Simulation summary

CdAs2 (space group I4122)
functional: r²SCANh
magnetization M: 0.0 μB per atom

Zr2TiO6 (space group Pbcn)
functional: r²SCAN+rVV10
mean atomic volume: 11 Å^3/atom

triclinic Zr₆CuO(1-12) slab (space group P-1)
functional: r²SCAN+rVV10
work function Φ: 3.7 eV

rhombohedral RhSn₆Ir₃S₆ (space group R-3)
functional: r²SCAN
mean atomic volume: 21 Å^3/atom

Ba8CrRh7F40 (space group P-1), (-211) surface
functional: r²SCAN
surface energy: 0.5 J/m2

Hf3C2O (space group C2/m), interstitial P
functional: r²SCAN
change in the cell's net magnetic moment due to a single phosphorus interstitial: 0.00 μ_B

BaCu (space group P63/mmc)
functional: the RPA on formation and cohesion (on r²SCAN's orbitals)
formation energy in the random phase approximation: -0.06 eV atom⁻¹
RPA atomization energy per atom: 2.59 eV atom⁻¹

tetragonal Zr₄MnCu (space group P4/mcc)
functional: r²SCAN
compression modulus: 99 GPa